{"formula": "hexagonal VSe", "sg": "P63/mmc, #194", "case": "uniaxial strain ∥ [0001]: +1%", "xc": "WC", "remark": "not the ground state", "net magnetic moment μ [Bohr magnetons per atom]": 1.32}